First-principles data

compound & symmetry & system & functional & remark & result \\
\hline
Si(100) (2×1) reconstructed surface with every dimer atom capped by one Cl & - & reaction PCl3 → PCl2* + Cl* (opening one of the surface's Si-Si bonds), supercell area of 1.18 nm² & optB88-vdW//r²SCAN+rVV10 & not checked against measurements & ΔE_r for forming the adsorbed products from the non-interacting reactants 0.96 eV \\
amorphous In-Zn oxide (In:Zn = 1:3) & - & O atom (bonded to 4 Zn; 3.22 Å from the defect) at an O vacancy (charge 0; the missing O was bonded to 1 In and 3 Zn; nearest metals Zn at 1.4 Å, Zn at 1.8 Å, In at 2.0 Å, Zn at 2.5 Å and Zn at 3.1 Å) & LAK on r²SCAN geometries & such values missed their lab check; a learned potential made the glass; the structure isn't a minimum in HSE06 & NQCC C_Q for ¹⁷O -1.36 MHz \\
gas-phase reaction MoOCl4 + Si(OH)(CH3)(OSiH3)2 → MoO(OSi(CH3)(OSiH3)2)Cl3 + HCl & - & second reactant: a molecular model of a silanol beside a methyl; surface modeled: a low-k organosilicate & transition-state theory with Eckart tunneling on PBE0-D3(BJ)//ωB97X-D3(BJ) & not checked against measurements & log10 k_HPL at 100 °C (k in cm³/molecule/s) -16.5; log10 k_HPL at 200 °C (k in cm³/molecule/s) -16.6; log10 k_HPL at 300 °C (k in cm³/molecule/s) -16.6; log10 k_HPL at 400 °C (k in cm³/molecule/s) -16.6 \\
4H-polytype SiC, (000-1) surface with bilayer steps, remaining dangling bonds terminated by H & - & reaction SiH3* + H* → SiH2* + H2(g) (elimination from an adsorbed fragment; the group's H leaves with the other site's H) at an atom of a step's edge and the lower terrace's nearest (Si-SiH3 and C-H), surface supercell of 2.62 nm² & ωB97M-V//r²SCAN+rVV10 with a CCSD(T) cluster correction & not checked against measurements & E_rxn to fully separated products 0.86 eV; pre-desorption reaction energy (to adsorbed products) 0.80 eV; energy cost of desorbing the gaseous product from the surface 0.06 eV \\
[Sb(H2PO4)(OH)2(H2O)2] in aqueous solution & - & roughly square pyramidal, singlet, ligand bound by 1 phosphoryl O, protonated at phosphoryl O ×2; ligand, in any protonation state: phosphate & B3LYP-D4/C-PCM with 12 explicit outer waters & - & Sb–O(ligand phosphoryl) bond distance (mean) 2.179 Å; average Sb–OH bond length 2.048 Å; ⟨r(Sb–OH2)⟩ 2.639 Å; total number of HBs donated to the outer solvating waters 6; no. of H-bonds accepted from outer H₂O 6 \\
cubic SiC (3C, F-43m) with 3.12% of the silicon atoms replaced by boron (1.5×10²¹ cm⁻³) & - & regularly spaced neutral dopants, constrained to the pristine r2SCAN cell, no SO coupling & r2SCAN & not checked against measurements & ratio of free-hole concentration to dopant concentration 1 \\
melt-quenched amorphous InGaZnO4 (quench rate 270 K/ps) & - & O atom (bonded to 2 In and 1 Ga; 2.74 Å from the defect) at an O vacancy holding one H (charge -1; as H on metal; the missing O was bonded to 2 In and 1 Ga; nearest metals In at 1.8 Å, Ga at 2.1 Å, In at 2.4 Å, In at 3.5 Å and Ga at 3.5 Å) & LAK on r²SCAN geometries & such values missed their lab check; a learned potential made the glass; it may ionize in a larger cell; metals trap two of the electrons, and in HSE06 such forms are almost never as stable as charge +1 & NQCC C_Q for ¹⁷O 2.95 MHz \\
hcp Ru(0001) with an ordered adlayer of one O atom per primitive surface cell & - & primitive surface unit cell & r2SCAN & the layer's order was imposed & average interfacial Ru-O bond length (added atoms to substrate) 1.96 Å \\
hydroxylated α-cristobalite SiO2(101) (4.9 single silanols/nm²) & - & bis(ethylcyclopentadienyl)ruthenium adsorbed on a full inhibitor layer of (dimethylamino)trimethylsilane (bound by SiMe3(NMe2) + H* → SiC3H9* + C2H7N; 2.5 per nm²), supercell area of 1.63 nm² & rev-vdW-DF2//r²SCAN+rVV10 & not checked against measurements & adsorption energy for molecular (undissociated) adsorption, negative if favorable -0.55 eV \\
β-Si3N4 & - & H at an interstitial site (H_i), +1 charge state, 1 × 10²⁰ defects per cm³, excluding scattering by free carriers, isotropic average & r²SCAN + T-matrix and Boltzmann transport & this method missed its lab check on dopants that give free carriers; the defect's scattering is probably a little low; this method makes the pure crystal's conductivity far too high & 300 K lattice thermal conductivity with phonon MFPs boundary-limited to 20 nm 23.1 W/m-K; 300 K lattice thermal conductivity with phonon MFPs boundary-limited to 100 nm 57.7 W/m-K; 300 K lattice thermal conductivity with phonon MFPs boundary-limited to 1000 nm 121 W/m-K \\
one Cu atom on free-standing graphene with a divacancy & - & where it lands & r²SCAN+rVV10 & the spin state depends on the k-mesh & Hirshfeld moment on Cu 0.07 μ_B; total magnetic moment 1 μ_B \\
otherwise H-covered Si(001)-2×1 & - & reaction Si2H6(g) → SiH3* + SiH3* (dissociative adsorption; SiH3 goes to the As atom and SiH3 to the Si atom) at the two atoms of one dimer (bare Si and bare As), 2.36 nm² cell & HSE06-D3(BJ)//r²SCAN+rVV10 & r2SCAN+rVV10 missed its lab check on barriers & activation barrier relative to the adsorbed state 0.52 eV; E_TS relative to separated reactants -0.02 eV; overall activation energy, largest rise from any state to a later one 0.52 eV \\
aqueous-phase reaction HF + Si(NH2)3(N(CH3)2) → CH3(NHCH3) + SiF(NH2)3 & - & in pure water, 1 M undissociated molecules, continuum solvation only & DLPNO-CCSD(T)/CBS//B3LYP-D4 plus ωB97M-V/SMD solvation & checked against only a few measurements; the continuum hydrates HF too weakly & reaction free energy at 25 °C -112.0 kJ/mol \\
free-standing (111) slab of polar orthorhombic (Pca21) ZrO2 with 8 cation layers & - & polarization axis c, lattice free to relax in plane, areas based on the as-cleaved geometry, adsorbate-free & one-shot HSE06 on r²SCAN+rVV10 orbitals and geometries & not checked against measurements; includes the effect of the field from its faces' net charge & surface excess energy per unit area relative to the parent crystal, averaged over both sides 1.302 J/m²; E_rel (reference: bulk monoclinic P21/c) 294.9 meV per cation \\
Ni(CH3N(CH2)CH2CH(CH3)O) adsorbed on Ni-terminated δ-Ni2Si(100) (axes b < a < c) & - & - & rev-vdW-DF2 & - & Bader charge on the adsorbate (net) -0.61 e; Δφ on adsorption at 1.05 nm² per adsorbate -1.51 eV; harmonic ν_max of the adsorbate 3105 1/cm \\
*TiI4 + *AlI3 → *AlI4 + *TiI3 on Al-terminated Al3Ti(110) & - & - & rev-vdW-DF2 & this method puts whole depositions too far uphill; a pose with a barely broken bond is lower & ΔE_r (each adsorbed species calculated separately) 0.98 eV \\
ZrAl & Cmcm, #63 & Al-on-Zr antisite (Al_Zr) & RPBE + dilute-defect thermodynamics & not checked against measurements & E_f^eff (300 °C, stoichiometric) 1.21 eV; E_f^eff (300 °C, 0.2 at.% excess Al) 0.00 eV; E_f^eff (300 °C, 0.2 at.% excess Zr) 2.42 eV \\
Rh4Al13 & C2/m & - & optB88-vdW//rev-vdW-DF2 & - & ΔH_f(298 K), harmonic approximation -0.618 eV atom⁻¹ \\
the reaction chain-C6* → CCCC* + C2* on Ir(211) & - & chain-C6: a chain of bare carbon atoms & optB88-vdW//rev-vdW-DF2 & the same calculation in rev-vdW-DF2 missed its lab check & activation energy (E_a) relative to the adsorbed reactant state 0.99 eV \\
Si-terminated (10-11) slab of hexagonal MoSi2 with adsorbed cyclic CCHCHCHCHCH & - & - & RPBE//rev-vdW-DF2 & the same calculation in rev-vdW-DF2 missed its lab check & ΔE_form (ref. CH4(g) and H2(g)) 7.36 eV \\
OH-terminated a-WO3 (4.1 OH/nm²) as a model for tungsten native oxide & - & reaction O-H* + HfCl4 → O-HfCl3* + HCl at a full inhibitor layer of bis(dimethylamino)dimethylsilane (bound by SiMe2(NMe2)2 + 2 H* → SiC4H13N* + C2H7N; 2.0 per nm²), less one molecule per cell,, supercell area of 1.46 nm² & r²SCAN+rVV10 & an unconfirmed saddle; one patch of a glass that a learned potential made & TS bond length of the reacting H–Cl pair 1.54 Å; TS bond length of the reacting Hf–O pair 2.08 Å; TS bond length of the reacting O–H pair 1.21 Å; TS bond length of the reacting Hf–Cl pair 2.93 Å \\
Ti at the Σ3 (112)[1-10] symmetric tilt grain boundary in fcc Cu & - & substituting for Cu, 6.39 solute atoms per nm² & LAK + Landauer transport & the same calculation in r2SCAN missed its lab check on pure metals' clean boundaries; the solute changed the boundary's structure; may not be converged & increase in resistance-area product over the clean boundary 0.445 fΩ m²; specific resistance 0.554 fΩ m²; mean reflection coefficient for electrons 38.4 %; G/A (Landauer) 0.6933 ×10¹⁵ S/m² \\
wurtzite AlN & P63mc & B on Al's site next to O on N's site, in its lowest form at each charge & HSE06 & not checked against measurements & charge-state transition level (+1/0) referenced to the VBM 4.74 eV; pressure derivative of the (+1/0) level position above the valence-band maximum 10 meV/GPa; pressure coefficient of E_C − ε(+1/0) 34 meV/GPa \\
the reaction Al(CH3)3* + MoOCl4* → Al(CH3)3Cl* + MoOCl3* on Mo(110) & - & - & RPBE//rev-vdW-DF2 & this method puts whole depositions too far uphill; a pose with a barely broken bond is lower & ΔE_r (each adsorbed species calculated separately) -0.19 eV \\